Simulation summary

Mo(110) (clean surface), ordered monolayer of the alkyne C14H26 (R-C≡CH → RCC* + ½ H2, R = dodecyl), areal density 4.09 nm⁻², 2-molecule supercell; optB88-vdW on rev-vdW-DF2 geometries (remark: this kind of calculation missed its lab check; such changes were mostly too negative; noisy by about 0.05 eV); ΔWF upon coating -0.81 eV
HfF4(100) surface, reaction Hf* + 4 F* + CH3OH(g) → Hf vacancy + HfF3(OCH3)(g) + HF(g) at a top Hf atom (originally bonded to 6 F), 1.52 nm² surface cell; rev-vdW-DF2//r2SCAN+rVV10 (remark: r2SCAN+rVV10 missed its lab check on which materials etch); overall reaction energy per atom removed 3.03 eV
dried amorphous SiO2, with strained, exposed Si and 1.4 free OH per nm², surface Si atom (bonded to 3 O, and to Cl of the adsorbate; 1.5 Å below the adsorbate-free surface's top heavy atom) beside reacted ZrCl4 (split into Cl3Zr (on O) and Cl (on Si)), coverage 0.69 per nm²; r2SCAN+rVV10 (remark: one small patch, and a learned potential made the glass; the surface is metastable, as it has a lower form; other products may be lower); length of the shortest silicon–oxygen bond 1.61 angstrom; length of the longest silicon–oxygen bond 1.63 angstrom; d(Si–Cl_ads) 2.03 angstrom
gas-phase dissociation Ru(dmae)⁺ → Ru⁺ + dmae, dmae: 2-dimethylaminoethoxo; ωB97M-V//ωB97X-D3(BJ) (remark: not checked against measurements; an atom's spin-orbit lowering may be too small); D(0 K) 4.57 eV
polar orthorhombic (Pca21) Hf0.5Zr0.5O2 with Ca on 3.12% of the cation sites and compensating vacancies on 1.56% of the O sites, ε_biax = +2%, (111) film, one Zr16Hf15CaO63 SQS, monodomain, axes: 1 long, 3 along P (P = 0 in fluorite); GGA-PBEsol (remark: not checked against measurements); effective thin-film piezoelectric coefficient d33,f (substrate-clamped, along the surface normal) 0.38 pm/V
CH3C(C)OH on Rh(111); optB88-vdW//rev-vdW-DF2 (remark: the same calculation in rev-vdW-DF2 missed its lab check); formation energy (gas-phase references: CH4, H2O, H2) 2.37 eV
amorphous 3:1:2 indium-gallium-zinc oxide, Ga atom (bonded to 5 O at 1.86 to 2.05 Å), pristine, quenched model 5; HSE06 on r2SCAN geometries (remark: such values missed their lab check; a learned potential made the glass); C_Q(⁷¹Ga) -19.2 MHz
rhodium aluminide (No. 221), C trapped at a vacancy of Al, C coordinated by 1 Al and 4 Rh, vacancy formation energy included, C referenced to diamond and removed Al to elemental Al; PBEsol on rescaled r2SCAN geometries (remark: not checked against measurements); energy of solution ΔE_sol (ZPE not included) 5.78 eV